DFT results

HfZrO₄ (hafnium zirconate) (P4̄m2) by SCAN (remark: doubtful) → hole mass (harmonic mean over directions) 1.562 m_e